At the PBEsol level, the (100) face of hafnium germanate (HfGeO$_4$) (Cmmm) (9.7-Å-thick slab) shows an electron affinity of 7.10 eV. According to PBEsol, Re$_{18}$SeN$_5$ (P1) (near configuration) has a density of states within about 0.4 eV of the Fermi level of 0.440 states/eV per atom. At the PBEsol level, C substituting for B (site 1 of 2) in YSc3B8 (P6/mmm) (1 in 16) shows a substitution energy of 0.41 eV. According to LDA, PbMnCl$_2$I$_2$ (P2/m) has a magnetic moment of 0.83 μB per atom. At the PBE level, WCrP$_2$ (P3m1) shows a volume of 13.5 Å³ per atom. According to MACE-MPA-0 (machine-learned potential), SnSi7Ge3C5 (Cm) has a formation energy of 0.32 eV per atom. According to PBEsol, MgZnGe$_2$O$_6$ (R3) has a hole mass (harmonic mean over directions) of 2.172 m_e, a shear modulus (Hill average) of 81.36 GPa, a Young's modulus (Hill average) of 212.0 GPa, an elastic constant C11 of 355.3 GPa, an elastic constant C12 of 147.6 GPa and an elastic constant C13 of 90.61 GPa. According to PBEsol, anti-CdI2-type tantalum hemicarbide has a density of states within about 0.2 eV of the Fermi level of 0.233 states/eV per atom and a mean Fermi velocity of 4.379 10⁵ m/s. At the PBEsol level, a titanium-on-zirconium substitution (TiZr) in HfSnZr$_2$O$_6$S$_2$ (Fmm2) (1 of 4 replaced) shows a lattice constant a of 7.118 Å, a lattice constant b of 7.489 Å, a lattice constant c of 12.88 Å, a mean distance from the doped site to its 4 nearest neighbours of 1.885 Å and a change in volume per atom of -1.018 %. At the PET-MAD-S 1.6 (machine-learned potential) level, MgY$_2$ (R32) shows a volume of 30.1 Å³ per atom. According to r²SCAN, the (001) face of trogtalite (cobalt diselenide) (5.8-Å-thick slab) (remark: doubtful: it includes the strain energy of another functional's geometry) has a surface energy of 0.37 J/m². According to PET-OMat-S (machine-learned potential), Ta$_8$NbWC$_{10}$ (P2/m) has a shear modulus (Hill average) of 173.1 GPa, a Young's modulus (Hill average) of 440.7 GPa, a highest zone-centre vibration of the computed cell of 644.3 cm⁻¹, an energy of mixing from Ta4NbC5 and Ta4WC5 in the R-3m structure of -0.731 meV/atom, a Poisson's ratio (Hill average) of 0.273 and a longitudinal speed of sound in a polycrystal of 6.357 km/s. According to r²SCAN, a tantalum-on-tungsten substitution (TaW) in tungsten(VI) oxide (WO$_3$) (Pmmn) (-1% (100) epitaxial strain, dopant fraction 1/8) has a largest spin moment on one atom of 0.069 μB. According to PET-OMAD-S (machine-learned potential), In substituting for Mg (site 1 of 2) in Mg3Zn2O5 (I4/mmm) (1 in 15) has a substitution energy of 4.17 eV. According to PBE, WPb$_2$ (P6$_2$22) (remark: doubtful: it includes the strain energy of another functional's geometry) has a formation energy of 1.16 eV per atom. According to PET-OMat-S (machine-learned potential), Y$_3$InN$_4$ (Pm$\bar{3}$m) has a highest zone-centre vibration of the computed cell of 419.9 cm⁻¹ and an energy of mixing from YN and InN in the Fm-3m structure of 25.64 meV/atom. According to PBE, Sc$_2$TiSiO$_7$ (Cm) (remark: doubtful: it includes the strain energy of another functional's geometry) has a formation energy of -3.19 eV per atom. At the PBE level, the neutral hydrogen interstitial (H$_{\mathrm{i}}$) in MoCrB$_8$ (C2/m) (simulation box of 30 atoms) shows a density of states within about 0.4 eV of the Fermi level of 0.127 states/eV per atom. According to WC, CsCl-type cesium bromide(110) (Pm$\bar{3}$m) (18.0-Å-thick slab) (remark: doubtful: it includes the strain energy of another functional's geometry) has a surface energy of 0.14 J/m². At the LDA level, Cd$_2$Zn$_2$TeSe$_3$ (R3m) shows an electron effective mass of 0.06 electron masses. At the r²SCAN level, a neutral Te-on-Pb antisite in rock-salt PbTe (Fm-3m) (32-atom cell, Te-rich) (remark: doubtful) shows a formation energy of 1.10 eV. At the PBE level, MgZnF$_4$(010) (Cmmm) (13.5-Å-thick slab) shows an electron affinity of 4.21 eV. At the PBEsol level, a gallium-on-silicon substitution (GaSi) in YScSi$_2$O$_7$ (C2) (1 of 6 replaced) shows a calculated widest gap near the Fermi level of 4.748 eV and a calculated gap between filled and empty levels of 0.000 eV. At the PBEsol level, a neutral platinum vacancy defect (VPt) in RuPtO$_4$ (Cmmm) (relative to the pure elements, supercell of 24 atoms) shows a formation energy of 2.24 eV.